{"compound": "CuMgScS3", "space_group": "R3m", "method": "r2SCAN+rVV10", "modulus of rigidity (G) [GPa]": 36, "Young's modulus [GPa]": 95}
{"compound": "RaMg2FeH8", "space_group": "P-3m1", "method": "r2SCAN", "modulus of rigidity (G) [GPa]": 39.9, "Young's modulus [GPa]": 96}
{"compound": "Mn4Pt", "space_group": "C2/m", "method": "r2SCAN", "modulus of rigidity (G) [GPa]": 61, "Young's modulus [GPa]": 154}
{"compound": "PaAsTe", "space_group": "P4/nmm", "method": "r2SCAN+rVV10", "modulus of rigidity (G) [GPa]": 36, "Young's modulus [GPa]": 93}
{"compound": "ZnBe4O5", "space_group": "Cmc21", "method": "r2SCAN", "modulus of rigidity (G) [GPa]": 123.6, "Young's modulus [GPa]": 309}
{"compound": "LuCuSi", "space_group": "P63/mmc", "method": "r2SCAN", "modulus of rigidity (G) [GPa]": 65, "Young's modulus [GPa]": 163}
{"compound": "Li2BaEuSb2", "space_group": "P-3m1", "method": "r2SCAN+rVV10", "modulus of rigidity (G) [GPa]": 27.9, "Young's modulus [GPa]": 66}
{"compound": "Lu2ThS4", "space_group": "Cmmm", "method": "r2SCAN", "modulus of rigidity (G) [GPa]": 43, "Young's modulus [GPa]": 107}
{"compound": "La2CuInSe3S2", "space_group": "Cmc21", "method": "r2SCAN+rVV10", "modulus of rigidity (G) [GPa]": 34.6, "Young's modulus [GPa]": 90.5}
{"compound": "Zr3Zn2", "space_group": "P42/mnm", "method": "PBE", "modulus of rigidity (G) [GPa]": 29, "Young's modulus [GPa]": 80}
{"compound": "LaNiSn", "space_group": "Pnma", "method": "r2SCAN", "modulus of rigidity (G) [GPa]": 32.2, "Young's modulus [GPa]": 84}
{"compound": "Re2OsC", "space_group": "P-3m1", "method": "r2SCAN", "modulus of rigidity (G) [GPa]": 272, "Young's modulus [GPa]": 671}
{"compound": "La3Ir5Si", "space_group": "C2/m", "method": "PBE", "modulus of rigidity (G) [GPa]": 48.2, "Young's modulus [GPa]": 131}
{"compound": "LiGa", "space_group": "P63/mmc", "method": "r2SCAN", "modulus of rigidity (G) [GPa]": 39, "Young's modulus [GPa]": 89}
{"compound": "RbKBiAs", "space_group": "P212121", "method": "r2SCAN+rVV10", "modulus of rigidity (G) [GPa]": 7, "Young's modulus [GPa]": 18}
{"compound": "monoclinic NaOH", "space_group": "P21/m", "method": "r2SCAN", "modulus of rigidity (G) [GPa]": 13, "Young's modulus [GPa]": 31.8}
{"compound": "rhenium oxytrichloride (ReOCl3)", "space_group": "C2/m", "method": "r2SCAN+rVV10", "modulus of rigidity (G) [GPa]": 24, "Young's modulus [GPa]": 59}
{"compound": "Na-ordered P2-NaCo2O4", "space_group": "Pmmn", "method": "r2SCAN+rVV10", "modulus of rigidity (G) [GPa]": 53, "Young's modulus [GPa]": 136}
{"compound": "BeB2C2", "space_group": "P-4m2", "method": "PBE", "modulus of rigidity (G) [GPa]": 294, "Young's modulus [GPa]": 653}
{"compound": "M'-LuTaO4", "space_group": "P2/c", "method": "r2SCAN", "modulus of rigidity (G) [GPa]": 70, "Young's modulus [GPa]": 179}
{"compound": "Ca3Lu4O9", "space_group": "C2/m", "method": "r2SCAN", "modulus of rigidity (G) [GPa]": 65.4, "Young's modulus [GPa]": 170}
{"compound": "Ca2EuSbO6", "space_group": "R3", "method": "r2SCAN", "modulus of rigidity (G) [GPa]": 60, "Young's modulus [GPa]": 153}
{"compound": "CaAu2Ga2", "space_group": "P4/nmm", "method": "r2SCAN", "modulus of rigidity (G) [GPa]": 23, "Young's modulus [GPa]": 62}
{"compound": "AuVS2", "space_group": "R-3m", "system": "no spin", "method": "r2SCAN", "modulus of rigidity (G) [GPa]": 48.8, "Young's modulus [GPa]": 127}
{"compound": "TiFeGe", "space_group": "Pnma", "system": "no spin", "method": "r2SCAN", "modulus of rigidity (G) [GPa]": 83, "Young's modulus [GPa]": 215}
{"compound": "dilithium molybdate (Li2MoO4)", "space_group": "I-42d", "method": "r2SCAN", "modulus of rigidity (G) [GPa]": 22.8, "Young's modulus [GPa]": 59}
{"compound": "LiSi2N3", "space_group": "Cmc21", "method": "r2SCAN", "modulus of rigidity (G) [GPa]": 131.9, "Young's modulus [GPa]": 314}
{"compound": "C40 chromium disilicide", "space_group": "P6222", "method": "r2SCAN", "modulus of rigidity (G) [GPa]": 176, "Young's modulus [GPa]": 416, "measured": "shear modulus 147 GPa, Young's modulus 354.6 GPa"}
{"compound": "B2 TiFe", "method": "r2SCAN", "modulus of rigidity (G) [GPa]": 117, "Young's modulus [GPa]": 295}
{"compound": "CaNiN", "space_group": "P42/mmc", "method": "PBE", "modulus of rigidity (G) [GPa]": 55, "Young's modulus [GPa]": 141}
{"compound": "V9Ir7", "space_group": "I4/mmm", "method": "PBE", "modulus of rigidity (G) [GPa]": 79.9, "Young's modulus [GPa]": 217}
{"compound": "CrSiB", "space_group": "Cmcm", "system": "no spin", "method": "r2SCAN", "modulus of rigidity (G) [GPa]": 173, "Young's modulus [GPa]": 424}